r2SCAN meta-GGA gives Sb substituting for Zr in amorphous Ni50Zr50 (mean over sites) (remark: this method missed its lab check; a learned potential made the glass; only 2 sites gave a value; sites were chosen for an easy hop of the host's atom) a difference in vacancy-mediated diffusion activation energy from Zr self-diffusion, taken as barrier difference less vacancy binding energy of 0.13 eV.